Calculated properties

Task: estimate the HSE06-D3(BJ)//r2SCAN+rVV10 with a CCSD(T) cluster correction result for the etch step (*Si)3Si(OH) + H2O(g) → (*Si)2Si(OH)2 + *SiH (H2O breaking the Si-Si back bond) on Si(111) surface with each topmost Si atom bonded to one H atom (cell area 1.15 nm²) (remark: not checked against measurements).
Answer: pre-reaction adsorption energy (negative = favorable) -0.39 eV and energy change on forming the product from the separated reactants -0.12 eV